First-principles data

Q: What does DFT-r2SCAN give for RuCoNiSi6 (I4mm, No. 107)?
A: The density of states within about 0.2 eV of the Fermi level is 0.299 states/eV per atom.

Q: What does DFT (LDA) give for NbSnS2Se2 (P2/m, No. 10)?
A: The density of states within about 0.2 eV of the Fermi level is 0.461 states/eV per atom.

Q: What does DFT-PBE give for Hf2CO (R-3m)?
A: The density of states within about 0.2 eV of the Fermi level is 0.260 states/eV per atom and the mean Fermi velocity is 7.010 10⁵ m/s.

Task: estimate the DFT-PBEsol result for NiSn (Pnma) (-0.75% uniaxial strain along [001]).
Answer: density of states within about 0.2 eV of the Fermi level 0.286 states/eV per atom, energy relative to the unstrained cell 0.107 meV/atom and uniaxial stress, positive in tension -0.307 GPa

Task: estimate the PW91 result for BTaC2 (P3m1, No. 156).
Answer: density of states within about 0.2 eV of the Fermi level 0.441 states/eV per atom

Task: estimate the DFT-PBEsol result for GeTaCSn (P3m1, No. 156) (at 3 GPa).
Answer: density of states within about 0.2 eV of the Fermi level 0.638 states/eV per atom

Q: What does vdW-DF-C09 give for HfTiGe2 (Cmmm, No. 65) (+3% uniaxial strain along [010], other dimensions held)?
A: The density of states within about 0.2 eV of the Fermi level is 0.475 states/eV per atom, the energy relative to the unstrained cell is 6.686 meV/atom and the uniaxial stress, positive in tension is 3.731 GPa.

Task: estimate the DFT (LDA) result for VCr2Sn (Fm-3m, No. 225) (remark: doubtful).
Answer: density of states within about 0.2 eV of the Fermi level 0.384 states/eV per atom, mean Fermi velocity 1.802 10⁵ m/s, spin polarisation near the Fermi level -79.23 %, shear modulus (Hill average) 82.85 GPa, Young's modulus (Hill average) 216.0 GPa and elastic constant C11 286.5 GPa